First-principles data

Within rev-vdW-DF2 with spin-orbit coupling, AbA-BcB-CaC-AbA stacked 4-layer WSe2 (sites lettered from the bottom, anions in capitals, doped by two symmetric gates, carriers at 300 K, atoms held fixed) (remark: not checked against measurements) is found to have a n_3/n_tot (layers numbered from the bottom) at electron doping n_tot = 1×10¹³ cm⁻² of 0.24, a n_4/n_tot (layers numbered from the bottom) at electron doping n_tot = 1×10¹³ cm⁻² of 0.08, a n_1/n_tot (layers numbered from the bottom) at electron doping n_tot = 3×10¹³ cm⁻² of 0.31, a n_2/n_tot (layers numbered from the bottom) at electron doping n_tot = 3×10¹³ cm⁻² of 0.30, a n_3/n_tot (layers numbered from the bottom) at electron doping n_tot = 3×10¹³ cm⁻² of 0.24 and a n_4/n_tot (layers numbered from the bottom) at electron doping n_tot = 3×10¹³ cm⁻² of 0.15.
Within r2SCAN+rVV10, AbA-BcB-AbA-BcB-stacked 4-layer WS2 (sites lettered from the bottom, anions in capitals, doped by two symmetric gates, carriers at 300 K, atoms held fixed) (remark: not checked against measurements) is found to have a n_3/n_tot (layers numbered from the bottom) at electron doping n_tot = 1×10¹³ cm⁻² of 0.33, a n_4/n_tot (layers numbered from the bottom) at electron doping n_tot = 1×10¹³ cm⁻² of 0.18, a n_1/n_tot (layers numbered from the bottom) at electron doping n_tot = 3×10¹³ cm⁻² of 0.34, a n_2/n_tot (layers numbered from the bottom) at electron doping n_tot = 3×10¹³ cm⁻² of 0.15, a n_3/n_tot (layers numbered from the bottom) at electron doping n_tot = 3×10¹³ cm⁻² of 0.22 and a n_4/n_tot (layers numbered from the bottom) at electron doping n_tot = 3×10¹³ cm⁻² of 0.28.